Calculated properties

DFT (PBEsol) predicts that a neutral lead monovacancy (V$_\text{Pb}$) in Pb2 S1 Se1 (R$\bar{3}$m) (28-atom cell) has an average outward relaxation of the first-neighbor shell around the defect of 0.106 Å and a maximum host-atom displacement of 0.156 Å.
DFT (PBEsol) predicts that a neutral mercury-on-zinc antisite defect (Hg$_\text{Zn}$) in Hg1 S2 Zn1 (P3m1) (36-atom cell) has an average outward relaxation of the first-neighbor shell around the defect of 0.178 Å and a maximum host-atom displacement of 0.191 Å.
DFT (r2SCAN) gives a neutral copper-on-lithium antisite defect (Cu$_\text{Li}$) (site 2 of 2) in Cu1 Li2 Mo1 O8 W1 (P1) (26-atom cell) an average outward relaxation of the first-neighbor shell around the defect of -0.027 Å and a maximum host-atom displacement of 0.083 Å.
DFT (PBE) gives a neutral O vacancy (site 4 of 4) in HfSn3O8 (P2/m) (24-atom cell) an average outward relaxation of the first-neighbor shell around the defect of 0.012 Å and a maximum host-atom displacement of 0.207 Å.
DFT (PBEsol) gives a neutral arsenic-on-phosphorus antisite defect (As$_\text{P}$) (site 2 of 3) in As1 Ga6 P3 Sb2 (Pm) (24-atom cell) an average outward relaxation of the first-neighbor shell around the defect of 0.059 Å and a maximum host-atom displacement of 0.072 Å.
DFT (r2SCAN) predicts that a neutral zinc monovacancy (V$_\text{Zn}$) (site 2 of 3) in Mg2 O5 Zn3 (Cm) (30-atom cell) has an average outward relaxation of the first-neighbor shell around the defect of 0.214 Å and a maximum host-atom displacement of 0.220 Å.
DFT (r2SCAN) gives a neutral germanium-on-hafnium antisite defect (Ge$_\text{Hf}$) in Ge1 Hf2 O8 Zr1 (P2/m) (24-atom cell) an average outward relaxation of the first-neighbor shell around the defect of -0.119 Å and a maximum host-atom displacement of 0.135 Å.
DFT (r2SCAN) gives a neutral antimony-on-gallium antisite defect (Sb$_\text{Ga}$) (site 2 of 3) in Al1 Ga1 Sb2 (Pm) (24-atom cell) an average outward relaxation of the first-neighbor shell around the defect of 0.241 Å and a maximum host-atom displacement of 0.281 Å.
DFT (PBEsol) gives a neutral yttrium-on-gold antisite defect (Y$_\text{Au}$) in Ag1 Au4 Y1 (F$\bar{4}$3m) (24-atom cell) an average outward relaxation of the first-neighbor shell around the defect of -0.003 Å and a maximum host-atom displacement of 0.964 Å.
DFT (PBEsol) predicts that a neutral sulfur monovacancy (V$_\text{S}$) (3-fold site) in C2 Ge3 S2 (P3) (28-atom cell) has an average outward relaxation of the first-neighbor shell around the defect of -0.452 Å.
DFT (PBE) predicts that a neutral oxygen monovacancy (V$_\text{O}$) (site 7 of 8) in Cd3 Mg1 O8 Zn4 (P3m1) (48-atom cell) has an average outward relaxation of the first-neighbor shell around the defect of -0.022 Å and a maximum host-atom displacement of 0.437 Å.
DFT (PBE) predicts that a neutral iodine monovacancy (V$_\text{I}$) in rock-salt rubidium iodide (Fm$\bar{3}$m) (32-atom cell) has an average outward relaxation of the first-neighbor shell around the defect of -0.007 Å and a maximum host-atom displacement of 0.008 Å.
DFT (PBE) gives a neutral sulfur monovacancy (V$_\text{S}$) (next to 1 Cd and 3 Hg) in Cd5 Hg1 S2 Se4 (P3m1) (36-atom cell) an average outward relaxation of the first-neighbor shell around the defect of -0.010 Å and a maximum host-atom displacement of 1.463 Å.
DFT (PBE) gives a neutral niobium monovacancy (V$_\text{Nb}$) (site 1 of 3) in Al1 C4 Nb6 Si1 (P$\bar{6}$m2) (48-atom cell) an average outward relaxation of the first-neighbor shell around the defect of 0.003 Å and a maximum host-atom displacement of 0.104 Å.
DFT (PBEsol) predicts that a neutral Hf-on-Zr antisite in HfZrN2 (P4/nmm) (32-atom cell) has an average outward relaxation of the first-neighbor shell around the defect of -0.035 Å and a maximum host-atom displacement of 0.038 Å.
DFT (PBEsol) predicts that a neutral vacancy (V$_\text{Si}$) in elemental silicon (Si) (R$\bar{3}$m) (under +1% of biaxial strain in the (111) plane, 32-atom cell) has an average outward relaxation of the first-neighbor shell around the defect of -0.132 Å and a maximum host-atom displacement of 0.202 Å.
DFT (PBEsol) gives a neutral silicon-on-bismuth antisite defect (Si$_\text{Bi}$) in bismuth orthosilicate (Bi$_{4}$Si$_{3}$O$_{12}$) (I$\bar{4}$3d) (38-atom cell) an average outward relaxation of the first-neighbor shell around the defect of -0.136 Å and a maximum host-atom displacement of 0.208 Å.
DFT (PBE) gives a neutral germanium monovacancy (V$_\text{Ge}$) in niobium digermanide (NbGe$_{2}$) (P3$_{2}$12) (27-atom cell) an average outward relaxation of the first-neighbor shell around the defect of -0.031 Å and a maximum host-atom displacement of 0.178 Å.
rev-vdW-DF2 predicts that a neutral selenium-on-antimony antisite defect (Se$_\text{Sb}$) in Bi1 Ge1 Sb1 Se4 (R3m) (28-atom cell) has an average outward relaxation of the first-neighbor shell around the defect of 0.063 Å and a maximum host-atom displacement of 0.224 Å.
DFT (r2SCAN) gives a neutral Nb vacancy in NbW4 (I4/mmm) (25-atom cell) an average outward relaxation of the first-neighbor shell around the defect of -0.029 Å and a maximum host-atom displacement of 0.030 Å.
DFT (PBE) predicts that a neutral aluminum-on-indium antisite defect (Al$_\text{In}$) (site 1 of 3) in Al3 Ga2 In3 N8 (P3m1) (48-atom cell) has an average outward relaxation of the first-neighbor shell around the defect of -0.218 Å and a maximum host-atom displacement of 0.251 Å.
DFT (PBE) gives a neutral titanium-on-molybdenum antisite defect (Ti$_\text{Mo}$) in Mo1 N2 Ti1 (P$\bar{3}$m1) (under +0.5% of biaxial strain in the (0001) plane, 36-atom cell) an average outward relaxation of the first-neighbor shell around the defect of -0.028 Å and a maximum host-atom displacement of 0.049 Å.
DFT (PBEsol) predicts that a neutral Mo vacancy in MoB4 (Immm) (25-atom cell) has an average outward relaxation of the first-neighbor shell around the defect of -0.053 Å and a maximum host-atom displacement of 0.080 Å.
DFT (r2SCAN) gives a neutral As vacancy (site 2 of 4) in GaAl7As4Sb4 (P1) (32-atom cell) an average outward relaxation of the first-neighbor shell around the defect of -0.119 Å and a maximum host-atom displacement of 0.480 Å.
DFT (PBE) predicts that a neutral scandium monovacancy (V$_\text{Sc}$) in LiNbO3-type ScFeO$_{3}$ (R3c) (40-atom cell) has an average outward relaxation of the first-neighbor shell around the defect of 0.144 Å and a maximum host-atom displacement of 0.271 Å.
DFT (r2SCAN) predicts that a neutral C vacancy in rhodochrosite (MnCO3) (R-3c) (40-atom cell) has an average outward relaxation of the first-neighbor shell around the defect of 0.393 Å and a maximum host-atom displacement of 0.457 Å.
r2SCAN+D3(BJ) gives a neutral selenium monovacancy (V$_\text{Se}$) (site 3 of 4) in 4Ha-niobium(IV) selenide (36-atom cell) an average outward relaxation of the first-neighbor shell around the defect of 0.272 Å and a maximum host-atom displacement of 0.674 Å.
DFT-LDA predicts that a neutral phosphorus monovacancy (V$_\text{P}$) in gallium(III) phosphide (GaP) (32-atom cell) has an average outward relaxation of the first-neighbor shell around the defect of -0.203 Å and a maximum host-atom displacement of 0.203 Å.
rev-vdW-DF2 gives a neutral tellurium monovacancy (V$_\text{Te}$) (site 4 of 4) in Mo3 Te8 W1 (P$\bar{6}$m2) (36-atom cell) an average outward relaxation of the first-neighbor shell around the defect of 0.480 Å and a maximum host-atom displacement of 1.765 Å.
DFT (PBEsol) predicts that a neutral silicon monovacancy (V$_\text{Si}$) (site 2 of 4) in Ge1 N4 Si2 (Pm) (42-atom cell) has an average outward relaxation of the first-neighbor shell around the defect of 0.124 Å and a maximum host-atom displacement of 0.241 Å.
rev-vdW-DF2 predicts that a neutral selenium monovacancy (V$_\text{Se}$) (site 3 of 5) in Nb2 Se5 Te3 W2 (P3m1) (36-atom cell) has an average outward relaxation of the first-neighbor shell around the defect of -0.117 Å and a maximum host-atom displacement of 0.140 Å.
rVV10 predicts that a neutral selenium monovacancy (V$_\text{Se}$) (next to 1 Mo and 2 W) in Mo1 Se4 W1 (Pmma) (24-atom cell) has an average outward relaxation of the first-neighbor shell around the defect of -0.073 Å and a maximum host-atom displacement of 0.086 Å.